Calculated properties

compound, symmetry, case, theory, remark, result
a single Au adatom on Ir(110), -, -, transition-state theory on PBEsol, "the same calculation in r2SCAN+rVV10 missed its lab check on barriers; the prefactor is assumed, and may be tenfold off", "kex per path, adatom ↔ surface atom (T = 25 °C) 7.1e-12 s⁻¹; kex per path, adatom ↔ surface atom (T = 100 °C) 3.6e-07 s⁻¹; kex per path, adatom ↔ surface atom (T = 250 °C) 0.082 s⁻¹; kex per path, adatom ↔ surface atom (T = 400 °C) 77 s⁻¹"
interstitial O close to the interface of Al2O3 on the Ga-terminated (001) surface of GaAs, -, "2.4 Å into the GaAs from interface 2, the lower cation-terminated (001) face of GaAs against Al2O3, bonded to 1 As + 1 Ga at charge 0, bonded to 4 Ga at charge -2", HSE06 hybrid DFT, one site in one model; its depth differs with its charge; this method missed its lab check, U_eff = E(q+1) + E(q−1) − 2E(q) at q = -1 -2.69 eV
Cu_i near the SiO2/Si3N4 interface, -, "0.5 Å into the amorphous SiO2 from interface 2, bonded to 2 N + 2 O at charge +2, bonded to 1 N + 1 O + 2 Si at charge -1", HISS, one site in one model; a metastable level in HSE06; not converged with the cell's size; the same calculation in HSE06 missed its lab check, thermodynamic charge-state transition energy (0/-1) measured from the valence band top of amorphous Si3N4 3.31 eV
HfO2, Pca21, "point defect As_O, Wyckoff 4a site, coordinated by 3 Hf and 1 O, mean neighbour distance 2.21 Å", HSE06 hybrid DFT, not checked against measurements, most positive stable charge 7 e
MgO, Fm-3m, "Ga on Mg's site next to Sc on Mg's site, charge -1, spin 1/2, about C2v symmetry", HSE06 hybrid DFT, -, total spin-up minus spin-down population of the Ga atoms 0.04 electrons; total spin-up minus spin-down population of the Mg atoms 0.10 electrons; total spin-up minus spin-down population of the O atoms 0.19 electrons; total spin-up minus spin-down population of the Sc atoms 0.67 electrons
SiCl2F2* ⟶ SiClF2* + Cl* on the Si-terminated ZrSi2(021) surface (c < a < b), -, -, rev-vdW-DF2, this method missed its lab check; DFT didn't follow the whole path, reaction barrier measured from the adsorbed reactant 0.31 eV; transition-state energy relative to the gas-phase reactant 0.01 eV
"silanol-terminated SiO2(101) in the α-cristobalite structure, αOH = 4.9 OH/nm² (single silanols only)", -, "reaction O-VO(OiPr)2* + H2O → O-VO(OH)(OiPr)* + iPrOH (co-reactant's ligand exchange; following O-H* + VO(OiPr)3 → O-VO(OiPr)2* + iPrOH; the grafted V is bonded to one O of the surface), A = 1.63 nm² per surface cell", ωB97M-V//r2SCAN+rVV10, r2SCAN+rVV10 missed its lab check on barriers; the reference surface relaxed to a lower form, "forward reaction barrier from the adsorbed state 0.79 eV; relative energy of the transition state (zero = separated reactants) 0.12 eV; reverse reaction barrier relative to the adsorbed product state 0.62 eV; Ea,overall incl. desorption (largest energy increase from any state to a later one) 1.00 eV"
single H atom on a freestanding h-BN monolayer with one N vacancy, -, "side-asymmetric relaxed defect, upper side defined by convention", rev-vdW-DF2 on r2SCAN+rVV10 geometries, "r2SCAN+rVV10 missed the one such barrier measured; only between two bound sites, not for getting free; leaving the opening costs more; partly strain, at r2SCAN+rVV10's lattice constant", "barrier to pass through the sheet from where it lands, from above 1.90 eV; bottom-to-top penetration barrier from the landing site 1.90 eV"
second transition state in the aqueous cleavage of the Si-P bond of Si(OH)3-PH2 (a cluster model of phosphorus-doped silicon) by HF2⁻, -, "3 further explicit waters, etchant at 1 mol/L, associative path; at this point: Si-P breaks", B3LYP-D4/C-PCM, -, Si(central)–P(leaving) bond length 2.916 angstrom; imaginary frequency magnitude 127 cm^-1
amorphous InGaO_x (In/Ga = 1/2), -, "O atom (bonded to 2 In and 1 Ga; 3.34 Å from the defect) at interstitial H (charge -1; as a hydroxyl; nearest metals Ga at 2.5 Å, Ga at 2.6 Å, In at 2.6 Å, Ga at 2.8 Å and In at 2.8 Å)", r2SCAN meta-GGA, "not checked against measurements; a learned potential made the glass; metals trap two of the electrons, and in HSE06 such forms are almost never as stable as charge +1; includes a lasting rearrangement of the glass; without the cell's charged background, about 0.2 eV higher per unit of positive charge; with the core hole its sign may differ", "initial-state O 1s binding energy relative to the average for oxygen in the defect-free film 0.08 eV; initial-state contribution to the O 1s binding energy shift, referenced to the same atom with no defect present -0.16 eV"
ZnGaInO4, P2/m, "Zn_Ga-W_In pair, cations ordered, In site, first shell of 6 O with mean distance 2.19 Å, m_tot = 0 μB at q = +2 and 1 μB at q = +1", r2SCAN meta-GGA, from an extrapolated curve; such values missed their lab check, "lattice relaxation energy in charge state +1, starting from the relaxed structure of charge state +2 0.93 eV; Huang–Rhys factor S for relaxation in charge state +1 from the geometry of charge state +2 44"
thermal Ni(EtCp)2/O2 ALD of Ni on Ni(111), -, "doses: 10 Pa for 2 s then 100 Pa for 10 s, with 5 s purges", a mean-field microkinetic model on r2SCAN+rVV10//rev-vdW-DF2 (worse than guessing on published processes), "this model missed its lab check; the growth of metal is probably false, as such processes give oxides; the model has no sink for the precursor's carbon, so any that stays limits growth; saturation is unsure, as dense layers rebuild the surface; self-limited growth, with solid C favoured", net Ni GPC at 200 °C 1.4 atoms/nm²
pristine Al(111), -, "band of the antisymmetric C-H stretch of CH3 bonded to N (4 modes per cell) at the reacting site after the step SiMe3* → SiMe2* + Me* (earlier: SiMe3(NMe2) dissociates at its bond to NMe2), in-plane cell area of 1.1 nm²", r2SCAN+rVV10, not checked against measurements; the product may have lower forms, "infrared intensity I⊥ (per cell, field perpendicular to the surface plane) 16 km/mol"
gas-phase dissociative ionization e⁻ + BMe3(PMe3) → BMe2(PMe3)⁺ + CH3 + 2 e⁻, -, -, ωB97M-V//ωB97X-D3(BJ), not checked against measurements, "Eth (thermochemical, 0 K) 8.38 eV"
zinc-blende GaSb, F-43m, "Si on Sb's site next to Te on Sb's site, charge 0, Cs symmetry", PBEsol at r2SCAN's lattice, -, average distance between the defect Si and its 4 neighbouring Ga atoms in a supercell of 64 lattice sites sampled at a single k-point 2.429 angstrom
the reaction RuCp2* → Ru(cyclo[CCHCHCHCH])(Cp)* + H* on Ru(10-15) precovered with 11.8 H per nm², -, 1.69 nm² cell, r2SCAN+rVV10//rev-vdW-DF2, the same calculation in rev-vdW-DF2 missed its lab check on clean surfaces' barriers, transition-state energy relative to the gas-phase reactant -2.09 eV
CuAu-type In0.5Ga0.5As, -, "H_i-S_As pair, In and Ga in alternate (001) planes (the real alloy is mostly random), charge 0, Cs symmetry, local vibrational mode: the highest of 5, mainly a stretch of Ga-H", r2SCAN meta-GGA, -, Δω_harm (H→D at the defect) -491.1 cm^-1; harmonic frequency ratio r = ω(H)/ω(D) for deuterium substitution of the defect's hydrogen 1.406
Se-substituted N dangling bond (two Si and one Ga back-bond) near the interface of Si3N4 grown on the polar faces of Al0.25Ga0.75N, -, 1.3 Å into the a-Si3N4 layer from interface 1 with the (0001) metal face of Al0.25Ga0.75N, r2SCAN meta-GGA, one site in one model; not checked against measurements, passivation reaction energy (negative if exothermic) exchanging atoms with trigonal Se and N2 molecules (Fermi level at mid-gap of Al0.25Ga0.75N) 0.55 eV
amorphous Ga-Zn oxide (Ga:Zn = 1:1), -, "Ga atom (bonded to 4 O; 3.86 Å from the defect) at an O vacancy (charge +2; the missing O was bonded to 1 Ga and 3 Zn; nearest metals Ga at 2.1 Å, Zn at 2.7 Å, Zn at 2.8 Å, Zn at 2.9 Å and Ga at 3.2 Å)", HSE06 on r2SCAN geometries, such values missed their lab check; a learned potential made the glass; includes a lasting rearrangement of the glass, ⁷¹Ga quadrupolar coupling constant C_Q -13.2 MHz
wurtzite BeO, P63mc, "migration of the W interstitial, path: the lowest for long-range travel within one plane, charge +2", r2SCAN meta-GGA, a rival form or path lies close; the supercell may bias an open shell's anisotropy; not checked against measurements, "migration barrier at a hydrostatic volumetric strain of -1.5% 1.631 eV; migration barrier at a hydrostatic volumetric strain of +1.5% 1.516 eV; Em at -2% biaxial (001) in-plane strain 1.326 eV; diffusion barrier for the most favourable orientation under uniaxial [100] loading, strain -1% 1.532 eV"
substitutional phosphorus impurity at the Σ5 (210)[001] symmetric tilt grain boundary in face-centered cubic copper, -, "one P per 0.14 nm² of grain boundary, 0 K tensile test along the boundary normal without Poisson contraction, 30-site bicrystal, smallest width 3.6 Å, boundary separation 12 Å, strain referenced to the pristine bicrystal length, tensile positive", RPBE, not fully relaxed, tensile stress at 12% strain 7.5 GPa; tensile stress at 21% strain 5.2 GPa
wurtzite AlN, P63mc, "Be on Al's site, charge -1, atom: Al with 4 N at 1.86 to 1.93 Å, 3.0 Å from the defect", HSE06 ΔSCF on r2SCAN geometries, "such values missed their lab check, which had only other elements", "EB(Al 2p) − EB(Al 2p, perfect crystal) -0.59 eV"
boundary diffusion of interstitial C along the [001]-axis Σ5 (210) symmetric tilt grain boundary in CsCl-type RuAl, -, -, r2SCAN meta-GGA, not checked against measurements, energy change on moving the defect from bulk RuAl to the boundary (negative if energetically favourable) -0.61 eV
zircon-type ZrSiO4, -, "H_i-V_O pair, charge state -2, total spin 1/2, approximate point group C1", PBEsol on HSE06 geometries, -, total spin-up minus spin-down population of the H atoms 0.10 electrons; total spin-up minus spin-down population of the O atoms 0.22 electrons; total spin-up minus spin-down population of the Si atoms 0.08 electrons; total spin-up minus spin-down population of the Zr atoms 0.60 electrons